Simulation summary

[r2SCAN] Sr3Ni8B8 [#2]: volume = 13.5 Å³/atom
[G0W0@r²SCAN] Co2O3 [#119], start: r²SCAN: band gap by G0W0 from r2SCAN = 1.55 eV, least direct gap within one spin by G0W0 from r2SCAN = 1.61 eV, splitting of the conduction edge between the spins by G0W0 from r2SCAN = 0.00 eV, splitting of the valence edge between the spins by G0W0 from r2SCAN = 0.00 eV [observed: Co2O3 (phase not stated): band gap 1.8 eV (approximate value)]
[r²SCAN+U] LiCuMgCrO4 [P2/m]: volume = 9.1 Å³/atom
[HSE06, with r²SCAN's spin-orbit correction] Ga3As2P [#44], light: lamp, lifetime: 1, gap: HSE06, bands: semilocal: computed band gap in the cell = 1.64 eV
[r²SCAN+U] Zn7Mo6O24 [#2]: volume = 13.8 Å³/atom
[PBEsol+DMFT at 600 K] Fe9O14 [#14], double counting: following, bands: pbesol, kelvin: 600: magnetic ions' share of the states at the poorer edge of that gap = 6 %
[PET-MAD, harmonic, on a structure that the potential relaxed and DFT didn't] La2Mg3N4 [#11]: lowest optical phonon at Γ (negative if imaginary) by a learned potential = 74 cm⁻¹, highest phonon at Γ without the LO shift by a learned potential = 660 cm⁻¹, lowest phonon among the waves that double the cell (negative if imaginary) by a learned potential = 51 cm⁻¹, most imaginary phonon (negative, or 0 if there is none) by a learned potential = 0 cm⁻¹, top of the phonon spectrum by a learned potential = 662 cm⁻¹, mean phonon frequency by a learned potential = 311 cm⁻¹
[r2SCAN] anti-CdCl2-type Cs2O(10-17): surface energy = 0.11 J/m2